First-principles data

Crystal & Case & Method & Remark & Initial-state average ICOHP of the back bonds to Ti left unbroken, for surface O that gains 1 added H neighbors [eV] & ⟨ICOHP⟩ of intact O–Ti backbonds, after modification, surface O with 1 added H [eV] \\
\hline
HCl-treated TiO2 anatase (101) (bare before treatment, 5.2 HCl/nm² adsorbed) & 1.16 nm² supercell & r²SCAN+rVV10 & from a provisional projection & -5.92 & -3.81 \\